Formula & Space group & measured & Functional & Shear modulus [GPa] & Young's modulus [GPa] & Poisson ratio & Density [g/cm³] & Hydrostatic bulk modulus [GPa] & Universal anisotropy index \\
\hline
NbCrB3 & Cmcm & - & r2SCAN meta-GGA & 224 & 517 & 0.15 & 6.48 & 249 & 0.10 \\
potassium europium sulfide (KEuS$_{2}$) & R-3m & - & r2SCAN+rVV10 & 25.4 & 63.3 & 0.25 & 3.94 & 41.5 & 0.64 \\
strontium gallium carbide (SrGaC) & C2/m & - & r2SCAN meta-GGA & 29.6 & 73.6 & 0.24 & 4.21 & 47.0 & 0.39 \\
La5Si2As & I4/mcm & - & r2SCAN meta-GGA & 27.1 & 69.8 & 0.29 & 6.06 & 52.8 & 0.39 \\
Cu2 Fe1 Ge1 S4 & I-4 & Cu2 Fe1 Ge1 S4 (tetragonal, I-42m): density = 4.26 g/cm³ (X-ray density) & r2SCAN meta-GGA & 35.2 & 92.3 & 0.31 & 4.32 & 81.1 & 0.87 \\
Ba$_{8}$CuGa$_{2}$ intermetallic & C2/m & - & r2SCAN meta-GGA & 8.2 & 20.4 & 0.24 & 4.53 & 13.1 & 0.65 \\
La$_{3}$Ag$_{2}$Zn intermetallic & P4/mmm & - & r2SCAN meta-GGA & 21.0 & 55.7 & 0.32 & 7.08 & 53.0 & 0.45 \\
zirconium nickel germanide (Zr$_{3}$NiGe$_{3}$) & C2/m & - & r2SCAN meta-GGA & 82.1 & 207 & 0.26 & 7.50 & 145 & 0.37 \\
Ba2CaF8 & Cm & - & r2SCAN meta-GGA & 24.6 & 64.4 & 0.31 & 4.60 & 54.3 & 0.77 \\
Sr2CdWO6 & P2_1/c & - & r2SCAN meta-GGA & 55.4 & 146 & 0.32 & 6.90 & 137 & 0.14 \\
cubic pyrochlore Bi$_{2}$Ti$_{2}$O$_{7}$ & - & - & r2SCAN meta-GGA & 81.2 & 213 & 0.31 & 7.56 & 190 & 0.02 \\
CuC$_{2}$O$_{2}$N$_{2}$H$_{10}$Cl$_{2}$ & P-1 & - & r2SCAN+rVV10 & 12.5 & 31.5 & 0.26 & 2.18 & 21.6 & 2.0 \\
V3NiRu4 & I4/mmm & - & r2SCAN meta-GGA & 113 & 297 & 0.31 & 9.79 & 263 & 0.12 \\
Sr3Mg & P4/mmm & - & r2SCAN meta-GGA & 8.8 & 22.0 & 0.25 & 2.54 & 14.8 & 0.92 \\
gallium chromium telluride (GaCr$_{3}$Te$_{6}$) & P3m1 & - & r2SCAN+rVV10 & 19.4 & 51.1 & 0.32 & 6.04 & 46.1 & 0.21 \\
gold oxide (AuO) & C2/c & - & r2SCAN meta-GGA & 24.1 & 65.5 & 0.36 & 11 & 54.3 & 5.5 \\
H4 Na2 O6 Te1 & C2/c & - & r2SCAN+rVV10 & 25.6 & 64.4 & 0.26 & 3.48 & 44.3 & 1.0 \\
Ta$_{2}$WFe intermetallic & P4/mmm & - & r2SCAN meta-GGA & 78.7 & 211 & 0.34 & 15.9 & 223 & 0.25 \\
MgTi4Co5 & P4/mmm & - & r2SCAN meta-GGA & 86.2 & 212 & 0.23 & 6.30 & 129 & 0.03 \\
MnPd$_{7}$ intermetallic & Cmmm & - & r2SCAN meta-GGA & 61.6 & 165 & 0.34 & 11.1 & 173 & 0.94 \\
yttrium iridium silicide (YIr$_{2}$Si$_{2}$) & I4/mmm & - & r2SCAN meta-GGA & 115 & 287 & 0.25 & 10.7 & 187 & 0.15 \\
V4Fe2N & Fd-3m & - & r2SCAN meta-GGA & 130 & 321 & 0.23 & 6.82 & 199 & 0.03 \\
Zn2NiSeO6 & C2/c & - & r2SCAN+U & 60.0 & 160 & 0.34 & 5.75 & 163 & 1.5 \\
Ni4RuPt3 & C2/m & - & r2SCAN meta-GGA & 91.5 & 242 & 0.32 & 14.7 & 224 & 0.70 \\